| Formula | Symmetry | System | Method | Remark | Result |
|---|---|---|---|---|---|
| Pt2Ge | P31m | Na_Ge defect (site 1 of 2), 1 of 9 replaced | r2SCAN | - | substitution energy 1.86 eV |
| IrSi | P21/c | (100) surface, 12.6 Å film | PBEsol | - | DOS within ~0.2 eV of E_F 0.422 states/eV per atom |
| ordered Sn0.125Ge0.875Se | Cm | - | rev-vdW-DF2 | - | m_e* 0.23 m_0 |
| IrSF | P3m1 | - | EV93 | - | theoretical E_g^dir 2.150 eV |
| RuCo4AlSi4 | Amm2 | - | PBEsol | - | E_form -0.59 eV atom⁻¹ |
| SrH4N2(110) slab | I41/amd | 5.8 Å thick film | PBEsol | - | theoretical band gap E_g 2.32 eV |
| Sr3Al11 | Immm | neutral V_Al defect (6-fold site), 42-atom supercell, Al-rich conditions | HSE06 | doubtful: it includes the strain energy of another functional's geometry | formation energy E_f 0.92 eV |
| Cu8In(100) slab | I4/mmm | 3.9 Å thick film | PBEsol | - | DOS within ~0.2 eV of E_F 0.358 states/eV per atom |